First-principles data

In3GaSe3S in Pm; rVV10; shear modulus (Hill average) 14.92 GPa; Young's modulus (Hill average) 38.14 GPa; Poisson's ratio (Hill average) 0.278
orthorhombic MgSrGe in Pnma, no. 62; DFT (LDA) (remark: doubtful: it includes the strain energy of another functional's geometry); formation energy -0.6 eV per atom
trigonal NiV6P in P3, no. 143; vdW-DF2; density of states within about 0.4 eV of the Fermi level 1.144 states/eV per atom
Y3AgAl3Ge2 in P-62m; OFR2 (remark: doubtful: it includes the strain energy of another functional's geometry); formation energy -0.7 eV per atom
monoclinic RuPS in P2_1/c, no. 14, Te-for-S substitution (Te_S), substituted fraction x = 1/12; hybrid DFT (HSE06); calculated widest gap near the Fermi level 1.211 eV; calculated gap between filled and empty levels 1.211 eV
hexagonal In3Zn2 in P6_3/mmc, no. 194, neutral In antisite on the Zn site (In_Zn), supercell size: 30 atoms; DFT (r2SCAN); density of states within about 0.4 eV of the Fermi level 0.348 states/eV per atom
cubic SnBe3Ru8Cr4 in Pm-3m, no. 221; DFT-PBEsol; bulk modulus 262 GPa
tetragonal GaPtV(110) in I4mm, no. 107, 9.8 Å slab; r2SCAN+SOC; work function 4.5 eV
hexagonal Co5Mo in P-62m, no. 189, Pt-for-Co substitution (Pt_Co) (next to 9 Co and 3 Mo), substituted fraction x = 1/30; DFT (r2SCAN) (remark: doubtful); lattice constant a 4.400 Å; lattice constant c 4.115 Å; mean distance from the doped site to its 12 nearest neighbours 2.576 Å; change in volume per atom 1.583 %
tetragonal AlAg2(100) in P4/nmm, no. 129, 8.6 Å slab; MS-PBEl (remark: doubtful: it includes the strain energy of another functional's geometry); surface energy 1.0 J/m²
orthorhombic Cu2V in Cmcm, no. 63; PET-OMat-S (machine-learned potential); volume 12 Å³ per atom
hexagonal Al3Ir in P6_3/mmc, no. 194, Ga-for-Ir substitution (Ga_Ir), 5.56% Ga substitution; DFT (r2SCAN); lattice constant a 4.282 Å; lattice constant c 7.726 Å; mean distance from the doped site to its 11 nearest neighbours 2.758 Å; change in volume per atom 0.289 %
monoclinic PtRuO4 in P2_1/c, no. 14; AM05; density of states within about 0.4 eV of the Fermi level 0.497 states/eV per atom
VMoIr6 in P-6m2; DFT (r2SCAN); lattice constant a 5.465 Å; lattice constant c 4.358 Å
Au4Ag in C2/m, (110) surface, 10.3 Å film; EAM (force field) (remark: doubtful); surface energy 1.2 J/m²
YCuZn in P31m, Al substituting for Zn, 1 in 9; SOGGA; density of states within about 0.4 eV of the Fermi level 0.693 states/eV per atom
orthorhombic ZnCo2Y6 in Immm, no. 71, Fe-for-Co substitution (Fe_Co) (9-fold site), substituted fraction x = 1/8; PBEsol+DMFT; largest lasting moment of a d shell in the paramagnet 0.979 μB; largest instantaneous moment of a d shell 1.973 μB
orthorhombic MoHfGe(001) in Pnma, no. 62, 16.5 Å slab; DFT-PBEsol; work function 4.4 eV
monoclinic WTa2Zr2C5 in C2/m, no. 12, neutral H interstitial defect (H_i), supercell size: 30 atoms; DFT (r2SCAN); largest shift of a host atom 0.156 Å
monoclinic Sn3AuSb(001) in P2_1/c, no. 14, 11.9 Å slab; DFT (r2SCAN) (remark: doubtful); density of states within about 0.2 eV of the Fermi level 0.478 states/eV per atom
monoclinic AgRhTe4 in P2/m, no. 10; r2SCAN+D3(BJ)-ATM; density of states within about 0.4 eV of the Fermi level 0.336 states/eV per atom
rhombohedral Ni9W4(10-11) in R-3m, no. 166, 3.9 Å slab; hybrid DFT (HSE06); work function 4.8 eV
monoclinic Zn4Au3Mg in C2/m, no. 12; r2SCAN+SOC; density of states within about 0.2 eV of the Fermi level 0.218 states/eV per atom
GaAl4P4As in Cm, neutral Al-on-P antisite (site 2 of 4), 30-atom cell; hybrid DFT (HSE06); calculated widest gap near the Fermi level 0.519 eV; calculated gap between filled and empty levels 0.000 eV; net spin moment of the cell 2 μB; largest spin moment on one atom 0.182 μB